Calculated properties

| Crystal | Space group | Theory | Result |
|---|---|---|---|
| Ru3ZnSiGe | I4/mmm, No. 139 | r²SCAN | D_calc 9.902 g/cc; mean NN distance 2.521 Å; cell parameter a 4.185 Å; unit-cell parameter c 17.97 Å; average nearest-neighbor distance around Si (CN = 8) 2.540 Å; average nearest-neighbor distance around Ge (CN = 8) 2.538 Å |
| LiYPdSi | F-43m, No. 216 | r²SCAN | D_calc 5.751 g/cc; mean NN distance 2.785 Å; cell parameter a 6.432 Å; mean distance between the silicon site and the 8 closest atoms 2.785 Å |
| LaAu2ZnSi2 | P-3m1, No. 164 | r²SCAN | D_calc 9.419 g/cc; mean NN distance 2.654 Å; cell parameter a 4.270 Å; unit-cell parameter c 7.306 Å; mean distance between the silicon site and the 10 closest atoms 2.891 Å |
| Be2Si2P3As | C2, No. 5 | r²SCAN | D_calc 2.919 g/cc; mean NN distance 2.203 Å; cell parameter a 11.52 Å; b-axis length 5.167 Å; unit-cell parameter c 5.173 Å; cell angle beta (conventional cell) 116.5 ° |
| Sr3ZnN | Pm-3m | r²SCAN | D_calc 3.962 g/cc; mean NN distance 2.834 Å; cell parameter a 5.235 Å; mean distance between the strontium site and the 2 closest atoms 2.617 Å |
| AgZn2AlS3O | Cm, No. 8 | r²SCAN | D_calc 4.352 g/cc; mean NN distance 2.096 Å; cell parameter a 7.659 Å; b-axis length 7.504 Å; unit-cell parameter c 6.182 Å; cell angle beta (conventional cell) 125.8 ° |
| HfOHI | R-3m | r2SCAN+D3(BJ) | D_calc 8.535 g/cc; mean NN distance 2.308 Å; cell parameter a 3.621 Å; unit-cell parameter c 33.15 Å; mean distance between the hafnium site and the 7 closest atoms 2.156 Å |
| La4AlPt3Ge4 | C2, No. 5 | r²SCAN | D_calc 8.667 g/cc; mean NN distance 2.736 Å; cell parameter a 6.101 Å; b-axis length 15.01 Å; unit-cell parameter c 6.104 Å; cell angle beta (conventional cell) 90.82 ° |